Formula	Case	Method	Remark	E_seg,min (from a bulk Al interstitial site, negative if bound) [eV]
O at the Σ5 (001) twist GB in fcc Al	one solute atom per 0.80 nm²	RPBE	the same calculation in r2SCAN missed its lab check	-0.15